Simulation summary

WC run on Pt2SSe2Te in Pm, no. 6, -3.6% biaxial strain in the (100) plane finished: density of states within about 0.2 eV of the Fermi level = 0.273 states/eV per atom
DFT (LDA) run on Sn2SSe3 in P-3m1, P-3m1 order with 25% unlike pairs finished: calculated band gap = 0.31 eV
DFT-PBE run on tin carbide in P6_3mc, no. 186 finished: calculated smallest direct gap = 1.001 eV
DFT-PBEsol run on ZrTiSi4 in Amm2, +1% uniaxial strain along [010], other dimensions held finished: calculated band gap = 0.00 eV
SevenNet-0 (machine-learned potential) run on Al7P3As2Sb2 in R3m, no. 160, -1.5% biaxial strain in the (0001) plane finished: volume = 23.4 Å³ per atom
rVV10 run on HfTi2TaSi8 in Pm, no. 6 finished: density of states within about 0.4 eV of the Fermi level = 0.374 states/eV per atom
DFT-PBEsol run on ReFeNi2 in Pmmm (remark: not the ground state) finished: volume = 11.6 Å³ per atom
PET-OMat-S (machine-learned potential) run on ordered HgS0.5Se0.5 in P3m1, no. 156, -2.25% biaxial strain in the (0001) plane, other dimensions held (remark: without LO-TO splitting) finished: top optical phonon = 241 cm⁻¹
r2SCAN+rVV10 run on AlBNAs in R3m, no. 160, at 2 GPa finished: density of states within about 0.2 eV of the Fermi level = 0.141 states/eV per atom
DFT-r2SCAN run on Th2PO2I in P4mm, no. 99 finished: volume = 22.5 Å³ per atom
rVV10 run on ordered W0.25Mo0.75O3 in Pm, no. 6, -0.75% uniaxial strain along [100] finished: volume = 12.9 Å³ per atom
DFT-r2SCAN run on γ-molybdenum monocarbide, +2.25% shear strain between [1-100] and [11-20] finished: density of states within about 0.2 eV of the Fermi level = 0.196 states/eV per atom, mean Fermi velocity = 5.819 10⁵ m/s, energy relative to the unstrained cell = 3.370 meV/atom, shear stress = 4.646 GPa
SevenNet-l3i5 (machine-learned potential) run on Zn2GaAl3O8 in Cm, no. 8 finished: lowest optical phonon at the zone centre (negative if imaginary) = 100.7 cm⁻¹
PBEsol+D3 run on Ag2CuAl in P2/m, no. 10 finished: calculated band gap = 0.00 eV
optB88-vdW run on HfZrSn2Se8, atomically thin sheet, -2.4% uniaxial strain along a shortest lattice vector finished: uniaxial stress, positive in tension = -0.832 N/m
DFT-r2SCAN run on TiTaAlC in P-6m2, no. 187 finished: density of states within about 0.4 eV of the Fermi level = 0.316 states/eV per atom